DFT results

When a sheet of InGaS2 (+3% uniaxial strain in its plane, at right angles to a shortest lattice vector, other dimensions held) is calculated with MACE-MPA-0 (machine-learned potential), the energy relative to the unstrained cell is 5.363 meV/atom and the uniaxial stress, positive in tension is 1.777 N/m. When ordered Ge0.25Si0.75O2 (Pmmm) (applied [001]–[100] shear of +1.5%) is calculated with rigid-ion Morse (force field), the energy relative to the unstrained cell is 0.651 meV/atom and the shear stress is 1.647 GPa. We ran PET-MAD-S 1.6 (machine-learned potential) on NiCo2Mo2Si4 (P3m1) (under biaxial strain of -3% in the (0001) plane) and found that its energy relative to the unstrained cell is 29.00 meV/atom and its mean in-plane stress, positive in tension is -11.59 GPa. We ran PBE on NbAs (I41md) (-1.5% biaxial strain in the (100) plane) and found that its energy relative to the unstrained cell is 6.071 meV/atom and its mean in-plane stress, positive in tension is -3.634 GPa. We ran EAM (force field) on Pb3CuZr5 (P63/mcm) (under biaxial strain of -0.5% in the (10-10) plane) and found that its energy relative to the unstrained cell is -1.097 meV/atom and its mean in-plane stress, positive in tension is 1.077 GPa. We ran r2SCAN on ordered Mg0.5Zn0.5O (Cmmm) (under biaxial strain of +1.6% in the (001) plane) and found that its energy relative to the unstrained cell is 2.823 meV/atom and its mean in-plane stress, positive in tension is 2.332 GPa. When t-ZrO2 (under biaxial strain of -1% in the (001) plane) is calculated with rigid-ion Morse (force field) (remark: doubtful), the energy relative to the unstrained cell is 5.264 meV/atom and the mean in-plane stress, positive in tension is -7.798 GPa. We ran rev-vdW-DF2 on AlNbTe4 (I222) (+6.75% shear strain between [010] and [001]) and found that its energy relative to the unstrained cell is 4.197 meV/atom and its shear stress is 0.581 GPa. We ran rev-vdW-DF2 on GeBi4Te7 (P-3m1) (+6.75% shear strain between [11-20] and [1-100]) and found that its energy relative to the unstrained cell is 13.36 meV/atom and its shear stress is 1.886 GPa. We ran CHGNet 0.3.0 (machine-learned potential) on rock-salt ZnO (Fm-3m) (+1.5% shear strain between [110] and [001]) and found that its energy relative to the unstrained cell is 0.472 meV/atom and its shear stress is 0.950 GPa. When Co2PtNiSi4 (Pm) (-1% biaxial strain in the (001) plane) is calculated with GFN1-xTB (tight binding) (remark: doubtful: it relaxed to a cell whose proportions differ from the given one's by over 8%), the energy relative to the unstrained cell is 1.177 meV/atom and the mean in-plane stress, positive in tension is -1.865 GPa. We ran PBE on In3YN4 (Cmmm) (under biaxial strain of +1.5% in the (100) plane) and found that its energy relative to the unstrained cell is 5.757 meV/atom and its mean in-plane stress, positive in tension is 4.653 GPa. We ran LDA on InS (C2/m) (+2% biaxial strain in the (010) plane) and found that its energy relative to the unstrained cell is 5.783 meV/atom and its mean in-plane stress, positive in tension is 2.037 GPa. We ran PBEsol on TaNb3AsP3 (Pmm2) (+1.5% uniaxial strain along [100], other dimensions held) and found that its energy relative to the unstrained cell is 3.571 meV/atom and its uniaxial stress, positive in tension is 5.021 GPa. We ran SevenNet-0 (machine-learned potential) on Sr2HfSnO6 (I4/m) (-1.5% biaxial strain in the (001) plane) and found that its energy relative to the unstrained cell is 5.050 meV/atom and its mean in-plane stress, positive in tension is -3.965 GPa. When marcasite-type RuSb2 (under biaxial strain of -2.4% in the (001) plane) is calculated with SCAN, the energy relative to the unstrained cell is 27.20 meV/atom and the mean in-plane stress, positive in tension is -8.867 GPa.